With r²SCAN, we obtain for an interstitially incorporated N2 molecule in amorphous-phase InGaZnO4 (molecular N2, no metal in the first coordination shell of either N, defect in the 0 state) (remark: a learned potential made the glass) a nitrogen–nitrogen bond length of 1.094 Å, a harmonic wavenumber of the highest localised defect vibration (host immobilised) of 2393 cm⁻¹ and a Bader charge averaged over those N atoms of -0.04 e.

Calculations on RuO4 adsorbed on α-cristobalite SiO2(101) surface with a single-silanol density of 4.9 nm⁻² (1.63 nm² of surface per supercell) with transition-state theory on HSE06-D3(BJ)//r2SCAN+rVV10 (remark: not checked against measurements) yield an activation energy for molecular desorption from the Arrhenius equation at 250 °C of 0.36 eV, a log10 of the first-order rate constant for molecular desorption in s⁻¹ at 150 °C of 10.9, a log10 of the first-order rate constant for molecular desorption in s⁻¹ at 250 °C of 11.7, a log10 of the first-order rate constant for molecular desorption in s⁻¹ at 350 °C of 12.2 and a log10 of the first-order rate constant for molecular desorption in s⁻¹ at 450 °C of 12.6.